At the r²SCAN level, a neutral Ta vacancy in Ba2TaN3 (space group C2/c) (Ta-rich) shows a formation energy of 6.97 eV.
At the r²SCAN with HSE06 band edges level, Cl on O's site in Y2Mo3O12 (space group Pba2) (site 4c at 0.18 0.37 0.64) shows a unpaired electrons (charge +1) of 0.00 and a unpaired electrons (charge 0) of 1.
At the r²SCAN with HSE06 band edges level, arsenic at the germanium position (As_Ge) in half-Heusler TiPtGe (remark: further charges may be stable) shows a transition level above valence band (+1/0) of 1.61 eV and a transition level below conduction band (+1/0) of 0.02 eV.
According to r²SCAN, the (111) surface of CrMoO4 (space group Cmm2) (ending in half a plane of Cr over O and MoO) has a surface energy of 1.46 J/m2.
According to r²SCAN with HSE06 band edges, yttrium at the zirconium position (Y_Zr) in tetragonal ZrO2 has a transition level above valence band (+1/-1) of 1.12 eV and a transition level below conduction band (+1/-1) of 4.58 eV.
According to HSE06, the carbon-zirconium pair (C_O–Zr_In) in bixbyite In2O3 has a binding energy (positive if they attract) (Fermi level at the conduction band's bottom) of -0.25 eV and a binding energy (positive if they attract) (between neutral defects) of -0.25 eV.
According to r²SCAN, the (10-13) surface of SrAl12O19 (space group P63/mmc) (ending in half a plane of O over SrAl, O, Al, 2 O, 2 Al (out of 3 Al) and Al2O2) has a work function of 4.68 eV.
According to r²SCAN+rVV10 with HSE06 band edges, nitrogen at the tellurium position (N_Te) in Mg4TeSe3 (space group R3m, rhombohedral) (in the growth environment that most promotes this defect) (remark: further charges may be stable) has a formation energy with Fermi level in mid gap of 0.80 eV.
At the r²SCAN level, Sc2ZrO(010) (space group Cmmm, orthorhombic) (outermost layer Sc, subsurface ZrO) shows an outer atoms move out from slab middle (Sc) of -0.07 Å.
According to r²SCAN, MgZn2-type ScRe2(10-10) (outermost layer Sc2Re, subsurface 2 Re) has an outer atoms move out from slab middle (Sc) of -0.08 Å and an outer atoms move out from slab middle (Re) of -0.23 Å.
According to HSE06, CdZnSe2(100) (space group P-4m2, tetragonal) (outermost layer CdSe, subsurface ZnSe, from the bulk band edges) has an electron affinity of 4.29 eV.
At the r²SCAN level, Sr3GaRhO6(11-20) (space group R-3c, rhombohedral) (outermost layer 2 Sr, subsurface 2 O, from the bulk band edges) shows an ionization potential of 2.57 eV.
At the r²SCAN level, a neutral Mg vacancy in MgCu2 (space group P63/mmc) (Mg-rich) shows a unrelaxed formation energy of 1.90 eV and a change of net moment of 0.0 μB.
According to HSE06, chlorine at the oxygen position (Cl_O) in parawollastonite (CaSiO3) (space group P21/c, monoclinic) (on the 4e position, fractional coordinates 0.24, 0.63, 0.01) has a transition level above valence band (+1/-1) of 5.01 eV and a transition level below conduction band (+1/-1) of 1.70 eV.
According to r²SCAN+rVV10, the (010) surface of Ba2GeSe2S2 (space group P21/m) (ending in Se over Ba2GeS2, from the bulk band edges) has an ionization potential of 5.54 eV.
According to r²SCAN+rVV10 with HSE06 band edges, hydrogen at an interstitial site (H_i) in MgZnSe2 (space group R3m, rhombohedral) has a transition level above valence band (+1/-1) of 1.66 eV and a transition level below conduction band (+1/-1) of 1.11 eV.